Nb4C2PS (P-6m2), substitutional O impurity at the C site (O_C), +2.4% biaxial strain in the (0001) plane, 1/8 doping | PBE | ΔE_sub -1.0 eV
Zn3Al2SnO8 (Cm), substitutional Si impurity at the Al site (Si_Al) (site 2 of 2), 1 out of 4 | r2SCAN+SOC (remark: doubtful: it includes the strain energy of another functional's geometry) | ΔE_sub 2.9 eV
HfSnS4 (P2/m), substitutional Sc impurity at the Hf site (Sc_Hf), biaxial ε∥ = +1.5% in (100) (parent hex. {0001}), 1/4 substitution | PET-MAD-S 1.6+D3(BJ) (machine-learned potential) | ΔE_sub 0.6 eV
Cu3PTe4 (I-42m), substitutional Zn impurity at the Cu site (Zn_Cu) (site 1 of 2), 1 out of 12 | PBEsol | ΔE_sub -0.2 eV
Hf2S2SeTe (P3m1), substitutional Zr impurity at the Hf site (Zr_Hf) (6-fold site), 1 out of 8 | r²SCAN (remark: doubtful: it includes the strain energy of another functional's geometry) | ΔE_sub -0.1 eV
AlPO4 (I-4), substitutional Si impurity at the Al site (Si_Al), 1 out of 5 | PBE (remark: doubtful: it includes the strain energy of another functional's geometry) | ΔE_sub 4.7 eV
ordered PbS0.75Se0.25 (Pmmm), substitutional I impurity at the Se site (I_Se), 1 out of 4 | r²SCAN (remark: doubtful) | ΔE_sub 1.1 eV
AlBN2 (P3m1), substitutional Ge impurity at the Al site (Ge_Al), 1 out of 9 | PBE | ΔE_sub 5.1 eV